DFT results

formula  case  method  remark  adsorption energy E_ads (negative = exothermic) [eV]
BuOH adsorbed on α-cristobalite SiO2(101) with 2.4 OSiMe3 and 2.4 OH per nm²  coverage 0.61 per nm², intact  RPBE-D3//r²SCAN+rVV10  not checked against measurements; one of several forms of this termination  -0.74